First-principles data

amorphous Al2O3 with 7.2 OH per nm², inhibitor layer of 1-hexyne (bound by BuCCH + H* → C6H11*), 1.11 nm² cell by HSE06-D3(BJ)//r²SCAN+rVV10 (remark: r2SCAN+rVV10 missed its lab check on layers' densities and losses; one patch of a glass that a learned potential made; sensitive to the site; the slab has a lower form; this layer may not form) → saturation coverage (until sites run out or further molecules gain over 0.6 eV less than the first) 3.6 molecules per nm²
one Au atom on free-standing monolayer 1T-PtSe2 with one Se vacancy in the upper face, where it lands from below by r²SCAN+rVV10 → Bader charge of Au 0.01 e, shortest Au-Se distance 2.69 Å
electron-impact cracking of ZrF4(CO) gas to ZrF3(CO)⁺ + F + 2e⁻ by ωB97M-V//ωB97X-D3(BJ) (remark: not checked against measurements) → thermochemical threshold energy at 0 K 13.64 eV
underdense amorphous InGaZnO4 of density 5.24 g/cm³, O atom (bonded to 2 Ga and 1 Zn at 1.82 to 2.01 Å), defect-free, melt-quenched sample 6 by r²SCAN with semicore states (remark: such values missed their lab check; a learned potential made the glass) → quadrupole coupling C_Q of ¹⁷O 4.26 MHz
initially bare bixbyite Y2O3(111), after replacing 0.5 O per nm² by 2 Cl each, reaction O(surface) + Cl2(g) → 2 Cl(surface) + 1/2 O2(g), 1.94 nm² cell by HSE06//r²SCAN+rVV10 (remark: not checked against measurements) → mean reaction energy (from zero up to this coverage) -2.98 eV
fluorine interstitial defect in a-In-Ga-O, In/Ga = 1/2, fluoride site in the -1 state, F–cation distances 1.95 Å (Ga) and 2.13 Å (In), E_F at the CB edge, ref. ½F2 by HISS (remark: a learned potential made the glass; not checked against measurements; one site in one model) → formation energy (charge -1) -3.69 eV
the reaction SiClI* → SiCl* + I* on Si-terminated TiSi(210) (axes b < c < a) by harmonic transition-state theory on RPBE//rev-vdW-DF2 → log10 of the forward rate constant in s⁻¹ (200 °C) 11.0, log10 of the forward rate constant in s⁻¹ (300 °C) 11.3, log10 of the forward rate constant in s⁻¹ (400 °C) 11.5, log10 of the backward rate constant in s⁻¹ (300 °C, per site at unit coverages) 12.6
gas-phase dissociative ionization e⁻ + HfMe(OMe) → HfMe + OCH3⁺ (rearranged) + 2 e⁻ by PBE0-D3(BJ)//ωB97X-D3(BJ) (remark: not checked against measurements) → thermochemical threshold energy at 0 K 12.34 eV
O-transfer step from adsorbed CHCO to the Ir(111) surface, CHCO* → CHC* + O* by harmonic transition-state theory on RPBE//rev-vdW-DF2 → log10 of the forward rate constant in s⁻¹ (200 °C) -10.9, log10 of the forward rate constant in s⁻¹ (300 °C) -6.8, log10 of the forward rate constant in s⁻¹ (400 °C) -3.9, log10 of the backward rate constant in s⁻¹ (300 °C, per site at unit coverages) 1.4
supported Co_5 cluster on Ru(0001) with a quarter-monolayer (2×2) adlayer of hcp-site O, most stable 3D or vertical isomer by r²SCAN+rVV10 (remark: the slab's magnetism may be an artefact) → shortest Co-Co distance within the cluster 2.22 Å, shortest distance to a surface O atom 1.92 Å, net Bader charge on the cluster 1.29 e, net Hirshfeld spin moment on the cluster 10.3 μB, adhesion energy against the free cluster frozen in this shape (positive if bound) 9.50 eV
one Ni atom on free-standing monolayer h-BN with a four-atom hole (one N and its three neighbours) whose 6 rim atoms each carry one H by RPBE on r²SCAN+rVV10 geometries (remark: not checked against measurements; a trap on the path costs more to leave) → barrier to pass through the sheet from where it lands 0.30 eV
monoclinic hafnium(IV) oxide [P21/c, #14], substitutional Zr impurity at the Hf site (ZrHf), spin magnetic moments of 0 and 1 μB in charge states 0 and -1, respectively by HISS + one-dimensional multiphonon theory with HSE06 coupling (remark: near or past the s-wave limit, so it only shows fast capture; such values missed their lab check badly, and real capture can be far faster) → direct multiphonon capture cross-section at 300 K (electron capture at charge 0) 3.6e-15 cm²